Calculated properties

1. MgAg2MoSe4 (I-4): HSE12s (remark: not the ground state) Debye temperature ΘD from the average sound velocity 180.7 K
2. CaCd2O4Sn (Aem2): MACE-MPA-0+D3(BJ) (machine-learned potential) average volume per atom 14.3 A^3/atom
3. C10H8Br2I2Sb2Pt (P-1): GAM calculated electronic band gap 0.00 eV
4. Ce2CuMnSi4 (Amm2): PBEsol E_f -0.59 eV/atom
5. RbSb2TlZn2 (P-3m1): r2SCAN calculated electronic band gap 0.82 eV
6. CoY3 (Cmcm): r2SCAN mass density 5.136 g cm⁻³, average nearest-neighbor distance ⟨dNN⟩ 2.752 Å, length of lattice vector a 3.661 Å, b-axis length 12.17 Å, lattice constant c 9.454 Å, average distance from the Co site to its 6 nearest neighbors 2.770 Å
7. Ga2La (P6/mmm), -2% uniaxial deformation along [1-100]: HISS calculated electronic band gap 0.00 eV; vs lab value: unstrained Ga2La (P6/mmm): band gap = 0 eV (a metal, no gap)
8. Ag2AlBO4 (I-4): SevenNet-l3i5 (machine-learned potential) C44 48.15 GPa, Poisson's ratio (Hill) 0.373, polycrystalline P-wave velocity 5.866 km s⁻¹, isotropic aggregate VS 2.641 km s⁻¹, Debye temperature ΘD from the average sound velocity 395.7 K
9. AsB2P (R3m), -1.2% (10-10) biaxial strain: PBEsol (remark: without LO-TO splitting) highest phonon wavenumber at q = 0 (without LO–TO splitting) 797 cm⁻¹
10. Ca3OZn (Pm-3m), -1% (110) biaxial strain: r2SCAN mass density 3.064 g cm⁻³, average nearest-neighbor distance ⟨dNN⟩ 2.582 Å, shortest O–X distance (X in the first shell) 2.378 Å, maximum first-shell bond length around oxygen 2.397 Å, strain component in the direction normal to (110) 0.579 %
11. ClEu2H3 (P-3m1), +1.6% (0001) biaxial strain: LDA maximum site-projected spin moment 6.804 μ_B
12. AuNi6Pt (P4/mmm), -1.5% (001) biaxial strain: EAM (force field) average volume per atom 11.8 A^3/atom
13. Al2S4Te (C2/m): rev-vdW-DF2 hole effective mass mh* harmonically averaged over directions 0.836 m₀
14. BaCu2GeSn (I4mm), +1.2% (001) biaxial strain: MACE-MPA-0 (machine-learned potential) elastic strain energy 1.562 meV/atom, mean in-plane stress σ∥ (positive = tensile) 0.931 GPa
15. COSe (R3m): rVV10 average volume per atom 22.3 A^3/atom
16. Co3CuTi2 (R-3m): PBEsol E_f -0.23 eV/atom